Ag3 Cl7 Zr1 (space group Cm) by r2SCAN+rVV10 => dNN(Zr–Cl) 2.36 Å, dNN(Ag–Cl) 2.48 Å
BaTa2O6 (space group C2/m) by r2SCAN => dNN(Ta–O) 1.82 Å, dNN(Ba–O) 2.67 Å
C3 Ge3 Mn4 Ti2 (space group C2/c) by r2SCAN => dNN(Mn–C) 2.04 Å, dNN(Ti–C) 2.07 Å, dNN(Mn–Ge) 2.61 Å
YNpAs2 (space group P4/mmm) by r2SCAN => dNN(Np–As) 2.94 Å, dNN(Y–As) 2.94 Å
MgFeF4 (space group C2/c) by r2SCAN+U => dNN(Mg–F) 1.97 Å, dNN(Fe–F) 2.03 Å
Nb1 O8 P2 Sr1 (space group C2/m) by r2SCAN => dNN(P–O) 1.50 Å, dNN(Nb–O) 1.95 Å, dNN(Sr–O) 2.59 Å
Al2 Cu1 La1 (space group Cmcm) by r2SCAN => dNN(Cu–Al) 2.45 Å, dNN(La–Cu) 3.29 Å
Ni3 Sc1 Zn2 (space group P6/mmm) by r2SCAN => dNN(Ni–Zn) 2.39 Å, dNN(Sc–Zn) 2.86 Å
B1 Co1 Mg1 O4 (space group Pnma) by r2SCAN+U => dNN(B–O) 1.46 Å, dNN(Co–O) 1.88 Å, dNN(Mg–O) 2.02 Å
Ni11 Sc3 Si4 (space group P6₃/mmc) by r2SCAN => dNN(Ni–Si) 2.23 Å, dNN(Sc–Si) 2.69 Å
Ca1 Mn1 O8 Se2 (space group R-3) by r2SCAN+U => dNN(Se–O) 1.64 Å, dNN(Mn–O) 2.20 Å, dNN(Ca–O) 2.76 Å
As1 C1 Nb1 V1 (space group P6₃mc) by r2SCAN => dNN(V–C) 2.10 Å, dNN(Nb–C) 2.21 Å, dNN(V–As) 2.54 Å
Fe2 Fr1 Se3 (space group Cmcm) by r2SCAN+rVV10 => dNN(Fe–Se) 2.34 Å, dNN(Fr–Se) 3.74 Å
Ag2 In1 La1 (space group P6₃/mmc) by r2SCAN => dNN(Ag–In) 2.95 Å, dNN(La–Ag) 3.13 Å
Ba3 Bi1 O9 Pb2 (space group P-1) by r2SCAN => dNN(Bi–O) 2.14 Å, dNN(Pb–O) 2.16 Å, dNN(Ba–O) 2.71 Å
La4 P2 Sn1 (space group I-42d) by r2SCAN+rVV10 => dNN(La–P) 2.97 Å, dNN(La–Sn) 3.18 Å
Er(OH)2Br (space group P21/m) by r2SCAN+rVV10 => dNN(O–H) 0.97 Å, dNN(Er–O) 2.28 Å, dNN(H–Br) 2.60 Å
BaSr6Ca2 (space group C2/m) by r2SCAN => nearest-neighbour Ca–Ca distance 4.15 Å, nearest-neighbour Sr–Sr distance 4.18 Å, dNN(Sr–Ca) 4.20 Å, dNN(Ba–Sr) 4.23 Å
Y6SbAs2P3 (space group C2/m) by r2SCAN => dNN(Y–P) 2.81 Å, dNN(Y–As) 2.91 Å, dNN(Y–Sb) 3.01 Å
Na2Ag2Br5 (space group Ima2) by r2SCAN+rVV10 => dNN(Ag–Br) 2.63 Å, dNN(Na–Br) 2.82 Å
Al8 Mg1 Sr3 (space group R3m) by r2SCAN => nearest-neighbour Al–Al distance 2.81 Å, dNN(Mg–Al) 3.27 Å, dNN(Sr–Al) 3.29 Å
ScCuAgZn (space group F-43m) by r2SCAN => dNN(Cu–Zn) 2.75 Å, dNN(Sc–Ag) 2.75 Å, dNN(Sc–Cu) 2.75 Å
CoSeO3·2H2O (space group P21/c) by r2SCAN+U => dNN(H–O) 0.97 Å, dNN(Se–O) 1.70 Å, dNN(Co–O) 2.04 Å
Ag4 Al3 (space group Cm) by r2SCAN => dNN(Ag–Al) 2.73 Å, nearest-neighbour Ag–Ag distance 2.78 Å
Au8 Ga1 Sb2 (space group C2/m) by r2SCAN => dNN(Au–Ga) 2.59 Å, dNN(Au–Sb) 2.68 Å, nearest-neighbour Au–Au distance 2.79 Å
Tl3NiMn2Cl9 (space group P-3m1) by r2SCAN+U => dNN(Ni–Cl) 2.42 Å, dNN(Mn–Cl) 2.50 Å, dNN(Tl–Cl) 3.48 Å
O3 Sn1 Sr1 (space group P2₁/c) by r2SCAN => dNN(Sn–O) 1.99 Å, dNN(Sr–O) 2.44 Å
Br6 Mg1 Pb1 Rb2 (space group P2₁/c) by r2SCAN+rVV10 => dNN(Mg–Br) 2.67 Å, dNN(Pb–Br) 2.99 Å, dNN(Rb–Br) 3.39 Å
Br5 Li1 Na2 Zn1 (space group Cmc2₁) by r2SCAN+rVV10 => dNN(Zn–Br) 2.35 Å, dNN(Li–Br) 2.55 Å, dNN(Na–Br) 2.93 Å
Au1 K4 O8 Tl3 (space group C2/m) by r2SCAN => dNN(Au–O) 2.03 Å, dNN(Tl–O) 2.19 Å, dNN(K–O) 2.52 Å
In1 Pt4 Rh4 (space group I4/mmm) by r2SCAN => nearest-neighbour Rh–Rh distance 2.74 Å, dNN(Pt–In) 2.75 Å, dNN(Rh–Pt) 2.75 Å
Cu2HfTeSeS (space group C2/m) by r2SCAN => dNN(Cu–S) 2.35 Å, dNN(Cu–Se) 2.42 Å, dNN(Hf–S) 2.50 Å, dNN(Cu–Te) 2.57 Å